DFT results

| Formula | Symmetry | Case | Method | Remark | Result |
|---|---|---|---|---|---|
| Zn3GeSb4 | I-42m | neutral antisite antimony on the zinc sublattice (SbZn) (site 1 of 2), pure-element reservoirs, 32-atom supercell | DFT-HSE06 | doubtful: it includes the strain energy of another functional's geometry | ΔEf -0.5 eV |
| PdPtSb2 (10-10) | P-3m1 | 14.3 Å slab | DFT-HSE06 | - | vacuum work function 4.7 eV |